β-Si3N4(0001) surface with 6.0 NH2/nm² and 6.0 NH/nm², reaction N-Zr(C5H5)(NH2)(NMe2)* + NH3 → N-Zr(C5H5)(NH2)2* + HNMe2 (co-reactant's ligand exchange; following N-H* + ZrCp(NMe2)3 → N-Zr(C5H5)(NMe2)2* + HNMe2 and then N-Zr(C5H5)(NMe2)2* + NH3 → N-Zr(C5H5)(NH2)(NMe2)* + HNMe2; the grafted Zr is bonded to one NH of the surface), slab area 1.50 nm² per cell | r2SCAN+rVV10 | length of the new zirconium–nitrogen bond in the reaction product: 2.07 angstrom